Simulation summary

- HN2P in P212121: r2SCAN+rVV10 energy of formation -0.52 eV/atom
- MoSe2 in R3m: HSE06+D3 energy of formation -0.76 eV/atom; vs measured: MoSe2 (P63/mmc): formation enthalpy = -234.4 kJ/mol (298 K, fluorine combustion calorimetry)
- Cu2GeSTe2 in Imm2: r2SCAN energy of formation -0.17 eV/atom
- Ag3TeSe in R32: r2SCAN energy of formation -0.07 eV/atom
- GaLuPd in Pnma: r2SCAN+rVV10 energy of formation -0.93 eV/atom
- olivine-type Cd2GeO4: r2SCAN energy of formation -1.57 eV/atom
- CdN2Si in Pna21: r2SCAN+rVV10 energy of formation -0.79 eV/atom
- Fe3Zr in R-3m: r2SCAN energy of formation -0.14 eV/atom
- O3SnZr in R-3c: r2SCAN energy of formation -2.54 eV/atom
- Mo3N2 in C2/m: rev-vdW-DF2 energy of formation -0.45 eV/atom
- AlRe4Ti5 in P4/mmm: r2SCAN energy of formation -0.48 eV/atom
- BGe3Ta5 in P63/mcm: r2SCAN+rVV10 energy of formation -0.53 eV/atom
- Ca2O4Ti in P4122: r2SCAN energy of formation -3.33 eV/atom
- Er2Ni2Sn in P4/mbm: r2SCAN energy of formation -0.62 eV/atom
- CuInLu in P-62m: r2SCAN+rVV10 energy of formation -0.47 eV/atom
- Zr6OsSb2 in P-62m: r2SCAN energy of formation -0.65 eV/atom
- MgCdO2 in Pna21: r2SCANh energy of formation -2.02 eV/atom
- LaO4Sb in P21/c, no spin: r2SCAN energy of formation -2.41 eV/atom
- Tm3InO in Pm-3m: r2SCAN+rVV10 energy of formation -1.62 eV/atom
- PbSc2S4 in Pnma: HSE06 energy of formation -1.70 eV/atom
- cubic SiV3: r2SCAN energy of formation -0.51 eV/atom; vs measured: formation enthalpy = -37 kcal/mol, or -0.401 eV/atom (A15, 298 K)
- GaO4Sb in P21/c: r2SCAN energy of formation -1.79 eV/atom
- Mg3Al2S6 in R3: r2SCAN+rVV10 energy of formation -1.44 eV/atom
- Lu2O6Te in P42/mnm: HSE06 energy of formation -2.54 eV/atom